rock-salt CaSe, under 0.5 GPa by HSE06+D3(BJ) => calculated band gap 3.05 eV; vs observed: CaSe (NaCl type, Fm-3m) at ambient pressure: band gap = 3.85 eV (single crystal, 2 K, indirect, X conduction band to Gamma valence band)
γ-CuI (space group F-43m, No. 216) by rSCAN => calculated band gap 1.72 eV; vs observed: band gap = 2.95 eV (sphalerite, 298 K, direct)